Task: estimate the r2SCAN+D4 result for CaSb [P63/mmc].
Answer: optical reflectivity at a wavelength of 589 nm 19.30 %, index of refraction n for 193 nm light 1.713 and extinction coefficient κ (λ = 193 nm) 1.924

Q: What does r2SCAN give for tetragonal Rb2CuAuCl6 [I4/mmm] (remark: doubtful: two programs disagree under PBEsol)?
A: The optical reflectivity at a wavelength of 589 nm is 13.01 % and the extinction coefficient κ (λ = 589 nm) is 0.796.